{"formula": "a free-standing (111) film of 6 cation layers cut from polar orthorhombic (Pca21) HfO2", "case": "polar axis c, with 1 × (OH⁻ added on the positive face and H⁺ added on the negative face), doped with 2 Y for Hf and 1 O vacancy per 45 Å² cell, dopants in the outermost cation layer at the polarization's positive face", "xc": "r²SCAN+rVV10", "remark": "not checked against measurements; includes a lasting rearrangement of the host", "dopant solution energy (bixbyite Y2O3 consumed, monoclinic HfO2 formed) [eV per Y]": -0.929}